{"formula": "Dy2AuAl6Si4", "sg": "R-3m", "case": "(10-14) surface, ending in Si over DyAl2", "xc": "r2SCAN", "surface energy per unit area [J m-2]": 1.10}
{"formula": "Zr₃ON (10-10) surface", "sg": "R-3", "case": "terminated by half a plane of Zr₃ON over Zr₃ON", "xc": "r2SCAN", "surface energy per unit area [J m-2]": 2.02}
{"formula": "V₉S₈ (001) surface", "sg": "P1", "case": "terminated by V₂S₂ over 2 S", "xc": "r2SCAN", "vacuum work function [eV]": 4.29}
{"formula": "Cs2CrH4F10", "sg": "P21/c", "case": "(10-1) surface, ending in H over F, F and F", "xc": "r2SCAN+U", "outward shift δz of outer H atoms with respect to mid-slab [Å]": -0.94}